With r2SCAN, we obtain for Sr3ZnIrO6 (C2/c) a Pugh's ductility index (B/G) of 2.33, a longitudinal elastic wave velocity (vl) of 5.21 km/s, a sound velocity vT (shear mode) of 2.72 km/s, an average sound speed v_avg of 3.04 km/s, a characteristic Debye temperature Θ of 379 K and a κL,min of 1.0 W/m·K.

Calculations on PdSnP (P2_1/c) with r2SCAN (remark: metallic, and in good metals electrons carry most of the heat) yield a Pugh's ductility index (B/G) of 2.26, a longitudinal elastic wave velocity (vl) of 4.87 km/s, a sound velocity vT (shear mode) of 2.57 km/s, an average sound speed v_avg of 2.87 km/s, a characteristic Debye temperature Θ of 319 K and a κL,min of 0.77 W/m·K.

With r2SCAN, we obtain for RhCuAuIn (Pmmm) (remark: metallic, and in good metals electrons carry most of the heat) a Pugh's ductility index (B/G) of 2.57, a longitudinal elastic wave velocity (vl) of 4.39 km/s, a sound velocity vT (shear mode) of 2.22 km/s, an average sound speed v_avg of 2.49 km/s, a characteristic Debye temperature Θ of 297 K and a κL,min of 0.79 W/m·K.

With r2SCAN+rVV10, we obtain for Zr2AsSe2 (R-3m) (remark: metallic, and in good metals electrons carry most of the heat) a Pugh's ductility index (B/G) of 1.64, a longitudinal elastic wave velocity (vl) of 3.85 km/s, a sound velocity vT (shear mode) of 2.23 km/s, an average sound speed v_avg of 2.48 km/s, a characteristic Debye temperature Θ of 258 K and a κL,min of 0.57 W/m·K.

With r2SCAN+U+rVV10, we obtain for RbVCl3 (P63/mmc) a Pugh's ductility index (B/G) of 3.61, a longitudinal elastic wave velocity (vl) of 3.15 km/s, a sound velocity vT (shear mode) of 1.42 km/s, an average sound speed v_avg of 1.60 km/s, a characteristic Debye temperature Θ of 162 K and a κL,min of 0.39 W/m·K.

Calculations on BaV13O18 (P-1) with r2SCAN+U yield a Pugh's ductility index (B/G) of 1.81, a longitudinal elastic wave velocity (vl) of 7.24 km/s, a sound velocity vT (shear mode) of 4.09 km/s, an average sound speed v_avg of 4.55 km/s, a characteristic Debye temperature Θ of 613 K and a κL,min of 1.8 W/m·K.

With r2SCAN, we obtain for Sc4Rh2PtZn (R-3m) (remark: metallic, and in good metals electrons carry most of the heat) a Pugh's ductility index (B/G) of 2.53, a longitudinal elastic wave velocity (vl) of 5.06 km/s, a sound velocity vT (shear mode) of 2.57 km/s, an average sound speed v_avg of 2.88 km/s, a characteristic Debye temperature Θ of 332 K and a κL,min of 0.85 W/m·K.

Calculations on nickeline (NiAs) (P63/mmc) with r2SCAN (remark: metallic, and in good metals electrons carry most of the heat) yield a Pugh's ductility index (B/G) of 2.58, a longitudinal elastic wave velocity (vl) of 5.35 km/s, a sound velocity vT (shear mode) of 2.71 km/s, an average sound speed v_avg of 3.03 km/s, a characteristic Debye temperature Θ of 374 K and a κL,min of 1.0 W/m·K.